Computed values

[PBE] coesite (SiO2) (space group C2/c), neutral O vacancy (site 3 of 5), 24-atom cell, O-rich: formation energy = 6.1 eV